First-principles data

With r²SCAN+rVV10, we obtain for monoclinic GaTlSe2 an E_f of -0.67 eV/atom. With r2SCAN, we obtain for GaY4N5 (R-3m) a theoretical density of 5.40 g cm⁻³, a ΔE vs. competing phases of 259 meV/atom and a cohesive energy Ec of 5.77 eV/atom. Calculations on AuSiNS (Pca21) with r²SCAN+rVV10 yield a total magnetic moment per atom of 0.00 Bohr magnetons per atom. With r2SCAN, we obtain for SrHI (P4/nmm) a shear modulus of 12 GPa and a Young's modulus of elasticity of 30 GPa.